Simulation summary

ZrCu4ZnAl2 (space group P4/mmm, No. 123) / DFT (PBEsol) / min. optical phonon freq. at Γ (imag. as negative) 61.86 cm^-1
MgGa2 (space group R-3m, No. 166) / DFT (PBEsol) / min. optical phonon freq. at Γ (imag. as negative) 135.4 cm^-1
FePt2Ni (space group P4/mmm) / HSE03 / min. optical phonon freq. at Γ (imag. as negative) 104.8 cm^-1
ilmenite-type LiNbO3 (space group R-3), +1% biaxial strain in the (11-20) plane / CHGNet 0.3.0 (machine-learned potential) / min. optical phonon freq. at Γ (imag. as negative) 139.2 cm^-1
Ti6O (space group P-31m, No. 162), -2% uniaxial strain along [11-20] / CHGNet 0.3.0 (machine-learned potential) / min. optical phonon freq. at Γ (imag. as negative) -115.3 cm^-1
cubic titanium(IV) carbide, -1% uniaxial strain along [111] / DFT (PBEsol) / min. optical phonon freq. at Γ (imag. as negative) 537.3 cm^-1
In3AlAs2Sb2 (space group P3m1, No. 156), +2% uniaxial strain along [0001], other dimensions held / DFT (PBEsol) / min. optical phonon freq. at Γ (imag. as negative) 28.32 cm^-1
Ba2Ag2SeTeF2 (space group P4mm, No. 99), +3% biaxial strain in the (100) plane / r2SCAN meta-GGA / min. optical phonon freq. at Γ (imag. as negative) 31.38 cm^-1
CsNa2Au3Bi2 (space group R-3m) / DFT (PBEsol) (remark: doubtful: it relaxed to a cell whose proportions differ from the given one's by over 8%) / min. optical phonon freq. at Γ (imag. as negative) 39.14 cm^-1
CV2 (space group P-3m1, No. 164), +5.4% shear strain between [0001] and [1-100] / MACE-MPA-0 (machine-learned potential) / min. optical phonon freq. at Γ (imag. as negative) 177.2 cm^-1
Al4BiAsSb2 (space group R3m, No. 160) / r2SCAN meta-GGA / min. optical phonon freq. at Γ (imag. as negative) 37.39 cm^-1
Ga3PN2 (space group Cmc21) / DFT (PBEsol) / min. optical phonon freq. at Γ (imag. as negative) 108.5 cm^-1